near-interface Si dangling bond with three O neighbours in SiO₂/Si(001) (model 3), 3.6 Å into the amorphous SiO2 from interface 2, total charge 0, reaction: Si-H + HF → Si-F + H2; r2SCAN+rVV10 (remark: one path at one site in one model; not checked against measurements); EIS − [E(neutral passivated site) + E(HF, gas)] -0.59 eV; final-state energy minus the summed energies of the separate neutral passivated site and gas-phase HF molecule -1.54 eV; reaction energy at infinite separation of reactants and products -1.52 eV
Ru(0001), with a quarter layer of O in hcp hollows (2×2), surface Ru atom (bonded to H and 9 Ru; 1.2 Å below the adsorbate-free surface's top heavy atom; one of 3 alike) beside intact adsorbed AlEt3, coverage 0.99 per nm²; PBEsol ΔSCF on r2SCAN+rVV10 geometries (remark: its lab check passed, but had no case like this); Ru 3d5/2 core-level binding energy relative to EF (calibrated against one experimental peak) 279.63 eV; ΔBE(Ru 3d5/2) vs. the substrate peak -0.36 eV
a single Ag adatom on Ag(111) under 1.5% of biaxial compression; r2SCAN+rVV10; d_min(adatom–Ag) at the saddle point of the lowest-energy hopping path 2.66 Å; perpendicular height at the transition state for the most favourable hop, referenced to the clean surface's highest atom 2.10 Å; q_Bader(TS), lowest-barrier hop 0.03 e; size of the adatom's Hirshfeld spin moment at the activated state of the easiest hop 0.00 Bohr magnetons
dissociation of GeFI₃⁻ into GeI₃⁻ and F in the gas phase; ωB97M-V//ωB97X-D3(BJ) (remark: not checked against measurements); E_diss at 0 K 3.50 eV
perovskite-type LaLuO₃, P21/m phase, (001) film, biaxial strain of +1%; r2SCAN+rVV10 (remark: not checked against measurements; 4f levels left out); O-projected weight of the valence band edge 0.88; Lu-projected weight of the valence band edge 0.07; La-projected weight of the valence band edge 0.05; La contribution to the conduction band minimum 0.72; Lu contribution to the conduction band minimum 0.26
LaAuAl [Pnma], r2SCAN structure, axes b < c < a; PBEsol + Boltzmann transport with a constant mean free path (remark: the same calculation in r2SCAN missed its lab check); apparent carrier concentration from the magnitude of the mean Hall coefficient at 295 K 17.7 ×10²² cm⁻³; Hall mobility per nm of mean free path at 295 K 0.196 cm² V⁻¹ s⁻¹
in-plane Se divacancy in free-standing monolayer 2H-MoSe₂; rev-vdW-DF2; stable charge state at midgap Fermi level 0.00 e
amorphous InGaZnO4, Zn atom (bonded to 5 O at 1.95 to 2.37 Å), defect-free, quenched sample 7; r2SCAN (remark: such values missed their lab check; a learned potential made the glass; the sign means little, as η is near 1); ⁶⁷Zn quadrupole coupling C_Q (eQV_zz/h) 13.4 MHz; η (EFG) 0.91
Ga-substituted wurtzite Zn₀.₆₇Mg₀.₃₃O (cation-site fraction 12.5%) with compensating cation vacancies (cation-site fraction 6.25%), single-domain, fully relaxed Zn₂₃Mg₁₆Ga₆O₄₈ supercell, one special quasi-random structure; LDA (remark: not checked against measurements); piezoelectric coefficient e33 1.81 C/m2; piezoelectric coefficient e31 -0.69 C/m2; piezoelectric coefficient e15 -0.43 C/m2; e31,f -1.96 C/m2
Ta₃N₅ (tantalum nitride) [Cmcm], point defect Ruᵢ; DD-RSH-CAM (remark: a lower state may be missing; a charge may not be stable; a further charge may be stable; this method missed its lab check); highest thermodynamically stable charge state 5 e
sinoite (Si₂N₂O), V_{O}-V_{Si} pair, -1 charge state, S = 1/2, symmetry close to C1; HSE06; integrated spin density summed over all N sites 0.97 electrons; integrated spin density summed over all O sites 0.00 electrons; integrated spin density summed over all Si sites 0.03 electrons
gas-phase reaction Al(CH3CH(CH2)CH3)2(CH2CHCH2) → Al(CH3CH(CH2)CH3)(CH2CHCH2) + CH3CH(CH2)CH3; a collision-limit estimate on CCSD(T)//PBE0-D3(BJ) with Lindemann falloff (remark: not checked against measurements); upper bound on the rate constant as log10(k/s⁻¹), 300 °C, 100 Pa N₂ -7.9
gas-phase dissociation Al(allyl)⁺ (rearranged) → Al⁺ + allyl; ωB97M-V//ωB97X-D3(BJ) (remark: not checked against measurements); E_diss at 0 K 0.89 eV
B in place of one Ti atom 1.8 Å below the Si-terminated C54-TiSi2(111) surface, axes a < b < c, B relaxes off the site; r2SCAN+rVV10 on rescaled rev-vdW-DF2 geometries (remark: the same calculation in rev-vdW-DF2 missed its lab check on pure metals; the clean surface is partly reconstructed; a host atom moved far off its site; metastable, as the impurity lies lower away from the site; reference state: metastable, as the impurity lies lower away from the site); energy of segregation from the corresponding site 4.7 Å deep to this site (negative if favorable) -0.77 eV
HfZrO₄ (hafnium zirconium oxide) [P2₁], point defect Cuᵢ, ordered alloy; DD-RSH-CAM; distance between Cu and its nearest neighbor O in the +3 charge state 1.85 Å; distance between Cu and its nearest neighbor O in the +2 charge state 1.86 Å; distance between Cu and its nearest neighbor O in the +1 charge state 1.90 Å; distance between Cu and its nearest neighbor O in the -1 charge state 2.00 Å
surface reaction H₂O(ads) + I(ads) → HI(ads) + OH(ads) on the Si-terminated (011) surface of MnP-type RhSi (lattice parameters b < a < c); r2SCAN+rVV10//rev-vdW-DF2 (remark: not checked against measurements); ΔEr (each adsorbed species calculated separately) 0.41 eV
amorphous In-Ga-Zn-O (In:Ga:Zn = 3:1:2), Zn atom (neighbours O at 1.99, 2.05, 2.05 and 2.14 Å; H at 1.82 Å; nearest metal In at 2.74 Å; 1.82 Å from the defect) at interstitial H (charge -1; as H on metal; nearest metals Zn at 1.8 Å, In at 1.9 Å, In at 2.8 Å, Zn at 3.1 Å and Ga at 3.3 Å); HSE06 on r2SCAN geometries (remark: such values missed their lab check; a learned potential made the glass; usually not the lowest form at this charge); ⁶⁷Zn quadrupole coupling C_Q (eQV_zz/h) -10.6 MHz; η (EFG) 0.84
[Cu(HO₂)(H₂O)₄]⁺(aq) + HO₂⁻(aq) ⇌ [Cu(HO₂)₂(H₂O)₃](aq) + H₂O, ligand, in any protonation state: peroxide; r2SCAN-D4/SMD//B3LYP-D4 with no outer waters (remark: the same calculation in ωB97M-V/SMD missed its lab check; the method's mean absolute error on like measurements is 8.8 log units); log10 of the stability constant at 25 °C 13.7
gaseous SiFClBrI, name: bromochlorofluoroiodosilane; ωB97M-V//ωB97X-D3(BJ); rms radius of the anion orbital holding the extra electron after geometry relaxation 2.5 Å
a Si dangling bond (backed by two N and one O) near the interface of Si2N2O on Si(001), 3.4 Å into the amorphous Si2N2O from interface 2, total charge 0, reaction: Si-H + NH3 → Si-NH2 + H2; r2SCAN+rVV10 + transition-state theory with a kT/h prefactor (remark: one path at one site in one model; the bonds that change differ from those named; not checked against measurements); log10(k_forward [s⁻¹]), ZPE included, at 125 °C -14.1; log10(k_forward [s⁻¹]), ZPE included, at 400 °C -2.8; log10 of the backward rate constant in s⁻¹, including ZPE correction, at 125 °C 1.3; log10 of the backward rate constant in s⁻¹, including ZPE correction, at 400 °C 6.3
TiN(001)/m-HfO₂(010)/TiN(001) stack with 7.5 extra O atoms per nm², Ti atom (bonded to 2 O at 1.87 to 2.01 Å and 5 N at 2.09 to 2.40 Å; in the electrode's outer plane) in a stack; LAK ΔSCF on r2SCAN geometries (remark: atoms' shifts narrowly missed their lab check; one small model of the interface); Ti 2p3/2 core-level binding energy referenced to EF and calibrated against one experimental peak 456.19 eV; ΔBE (Ti 2p, vs. electrode-interior mean) 1.17 eV
an adlayer of atomic Si on Mo(321), 1.11 nm² cell; optB88-vdW//rev-vdW-DF2; mean formation energy per adsorbate at 13.5 per nm², against SiH₄(g) and H₂(g) -0.91 eV; mean formation energy per adsorbate at 16.2 per nm², against SiH₄(g) and H₂(g) -0.78 eV
α-Al₂O₃, Cl_{O}-F_{O} pair, defect charge of 0; r2SCAN; net atomic charge from Bader analysis for one O atom 5.5 Å from the center of the defect -1.68 e
gas-phase dissociation SiMe3(NH2) → SiMe3 + NH2; ωB97M-V//ωB97X-D3(BJ) (remark: not checked against measurements); bond dissociation energy (BDE) at 0 K 4.72 eV
gas-phase reaction MgCl(NMe2) → MgCl + NMe2; ωB97M(2)//PBE0-D3(BJ) (remark: not checked against measurements); ΔH_diss(298 K) of the bond 270.3 kJ mol⁻¹
pristine W(110), reaction Hf(OtBu)4 → C16H35HfO4* + H* (by C-H scission; Hf(OtBu)4 = tetrakis(tert-butoxo)hafnium) at a full inhibitor layer of 3-hexyne (bound by hexyne → C6H9* + ½ H2; 3.4 per nm²), less one molecule per cell,, 1.48 nm² supercell, gas pressure 10 Pa; transition-state theory on optB88-vdW//r2SCAN+rVV10 (remark: not checked against measurements; an unconfirmed saddle; its electronic state is in doubt; with estimated vibrations); kB T² d ln k/dT for the reaction from the adsorbed state at 250 °C 1.06 eV; log10 of the forward rate constant from the adsorbed state (s⁻¹) at 250 °C -0.4
reaction H₃PO₄(g) → HOPO₂OH(g) + H(g), parent molecule: phosphoric acid; r2SCAN-D4//ωB97X-D3(BJ) (remark: not checked against measurements); bond dissociation energy (BDE) at 0 K 4.40 eV
amorphous Ga₂O₃, Ga atom (bonded to 5 O; 3.98 Å from the defect) at interstitial H (charge -1; as a hydroxyl; nearest metals Ga at 2.4 Å, Ga at 2.7 Å, Ga at 3.6 Å, Ga at 3.7 Å and Ga at 3.7 Å); r2SCAN (remark: such values missed their lab check; a learned potential made the glass; metals trap two of the electrons, and in HSE06 such forms are almost never as stable as charge +1); NQCC C_Q for Ga-71 16.6 MHz; η (EFG) 0.16
electron-attachment-induced fragmentation of vapor-phase AlH(PH₃) into Al(PH₃)⁻ and neutral H; CCSD(T)//ωB97X-D3(BJ) (remark: not checked against measurements); thermochemical threshold at 0 K 2.55 eV
amorphous In-Ga-Zn-O (In:Ga:Zn = 1:3:2), O atom (bonded to 2 Ga and 1 Zn; 3.59 Å from the defect) at an O vacancy (charge +2; the missing O was bonded to 1 In, 1 Ga and 1 Zn; nearest metals In at 2.2 Å, Ga at 2.5 Å, Zn at 2.7 Å, Zn at 3.0 Å and Ga at 3.8 Å); r2SCAN (remark: not checked against measurements; a learned potential made the glass; includes a lasting rearrangement of the glass; without the cell's charged background, about 0.2 eV higher per unit of positive charge; with the core hole its sign may differ); O 1s binding energy shift in the initial-state approximation, relative to the O mean in the pristine film -0.07 eV; initial-state O 1s core-level shift (CLS) from the same atom's binding energy in the pristine structure -0.27 eV
amorphous In-Ga-Zn-O (In:Ga:Zn = 1:2:1), Ga atom (neighbours O at 1.81, 1.84, 1.86 and 1.89 Å; nearest metal Ga at 3.01 Å; 3.99 Å from the defect) at an O vacancy (charge +1; the missing O was bonded to 3 Ga; nearest metals Ga at 1.7 Å, Ga at 1.9 Å, Ga at 2.6 Å, Ga at 3.4 Å and Zn at 3.4 Å); LAK on r2SCAN geometries (remark: a learned potential made the glass; this form is never the stable one in HSE06); s-like net spin within the atom's PAW radius -0.001 electrons; p-projected spin density integrated over the atomic PAW sphere -0.001 electrons; net spin of d character in the atom's projector augmented-wave sphere 0.001 electrons
bare NiAl(110), Hf atom (bonded to 4 N, and to Ni of the surface) of intact adsorbed Hf(NMe2)4, coverage 1.08 per nm²; RPBE ΔSCF on r2SCAN+rVV10 geometries (remark: not checked against measurements; less sure for a transition metal in a compound); core-level Hf 4f7/2 binding-energy shift (relative to Hf bonded to 4 N in gaseous Hf(NMe2)4, after adding the adsorbate-free surface's work function) 0.04 eV